First-principles data

O₂(ads) on Cl-precovered Ru(0001) with an Cl areal density of 5.9 × 10^14 cm⁻², periodic surface cell of 1.02 square nanometres | rev-vdW-DF2 | net Bader charge on the adsorbate -0.85 e | work function change on adsorption 0.29 eV | highest harmonic wavenumber of the adsorbate 636 cm-1
CH₂CHCHCH adsorbed on the Rh(100) surface | rev-vdW-DF2 | net Bader charge on the adsorbate -0.29 e | work function change on adsorption (one adsorbate per 1.16 nm²) -0.54 eV | highest harmonic wavenumber of the adsorbate 3029 cm-1
Mo(N(CH₃)₂)3 adsorbed on Mo(321) precovered with 7.2 C per nm², periodic surface cell of 1.67 square nanometres | rev-vdW-DF2 (remark: the surface itself rearranges) | net Bader charge on the adsorbate 0.23 e | work function change on adsorption -0.87 eV | highest harmonic wavenumber of the adsorbate 3027 cm-1
RuO* on Al/Ru-terminated RuAl(110) | rev-vdW-DF2 (remark: some starts fell apart, so it may be short-lived) | net Bader charge on the adsorbate -0.67 e | work function change on adsorption (one adsorbate per 1.01 nm²) 0.72 eV | highest harmonic wavenumber of the adsorbate 894 cm-1
Ir(C₂H₄)₂(O2C5H7) adsorbed on Si-precovered Ir(211) at 2.2 Si nm⁻², 1.82 nm² cell, acac: acetylacetonate | rev-vdW-DF2 (remark: an adsorbed state may be short-lived) | net Bader charge on the adsorbate -0.68 e | work function change on adsorption -0.87 eV | highest harmonic wavenumber of the adsorbate 3108 cm-1
MoF5 adsorbed on Si-terminated Mo3Si(110) precovered with 7.4 Cl per nm², 1.35 nm² cell | rev-vdW-DF2 (remark: the layer rearranges into a higher form than its reference, and a lower one may exist; it may split as it lands) | net Bader charge on the adsorbate -2.10 e | work function change on adsorption 0.33 eV | highest harmonic wavenumber of the adsorbate 621 cm-1